First-principles data

* Rb2VCl3F (100) [Immm], 6.3 Å film: HSE06 (remark: not the ground state) magnetization M 0.4 μB/atom
* Nb2RuCo3 [P63/mmc], (10-10) surface, 12.4 Å film: r2SCAN+rVV10 magnetization M 0.8 μB/atom
* PrMnGe (100) [P4/nmm], 8.0 Å film: PBEsol magnetization M 1.0 μB/atom
* Na2SrCoO4 [I-4], (100) surface, 14.2 Å film: PBEsol magnetization M 0.4 μB/atom
* CeGa2 (11-20) [P6/mmm], 4.2 Å film: r2SCAN magnetization M 0.5 μB/atom
* Co3Ag (11-20) [P-6m2], 3.9 Å film: PBEsol magnetization M 1.4 μB/atom
* Ta3WRu2, (101) film, about 9 Å thick ({310} on the underlying cubic axes), with Co for the outermost Ru: HSE03 magnetization M 0.1 μB/atom
* KMnCl3 (010) [P21/m], 7.8 Å film: HISS (remark: not the ground state) magnetization M 1.0 μB/atom
* EuZn2Sn2 (100) [P4/nmm], 4.5 Å film: HSE06 magnetization M 1.4 μB/atom
* TaTi2O6 [P42/mnm]: PBEsol+SOC magnetization M 0.1 μB/atom
* Mn2TiSe4 [P-1]: PBEsol magnetization M 1.0 μB/atom
* CrCo3 [Pm-3m]: HISS (remark: doubtful: the cell isn't fully relaxed) magnetization M 2.2 μB/atom
* IrCo7 (11-20) [R-3m], 6.3 Å film: r2SCAN (remark: doubtful: the cells may be in different spin or electronic states, so their differences needn't come from the stated change) magnetization M 1.7 μB/atom
* YMoO3 (001) [Pnma], 10.4 Å film: HSE06 (remark: not the ground state) magnetization M 0.6 μB/atom
* VWPd4 (101) [P4/mmm], 10.6 Å film: r2SCAN+rVV10 (remark: doubtful: the run may have ended in a false, metastable or unconverged electronic or spin state) magnetization M 0.3 μB/atom
* VFe8 [I4/mmm]: r2SCAN-L (remark: doubtful) magnetization M 1.9 μB/atom
* SmRh2Ge2 (100) [I4/mmm], 4.1 Å film: PBEsol magnetization M 1.2 μB/atom
* MnBiS2Br [C2/m], (100) surface, 18.7 Å film: LDA (remark: not the ground state) magnetization M 1.0 μB/atom
* Fe [Fm-3m], (001) surface, 10.2 Å film: PBEsol (remark: doubtful) magnetization M 1.8 μB/atom
* KNaMnH6 [F-43m]: PBEsol magnetization M 0.3 μB/atom
* Co2CrS4 [P-42m]: r2SCAN+rVV10 (remark: doubtful) magnetization M 0.5 μB/atom
* IrCo2 (100) [C2/m], 8.9 Å film: TM magnetization M 1.4 μB/atom
* Mn4RhCo3 (100) [I4/mmm], 6.1 Å film: AM05 magnetization M 2.3 μB/atom
* CePd2Si2 [I4/mmm]: PBEsol+SOC magnetization M 0.0 μB/atom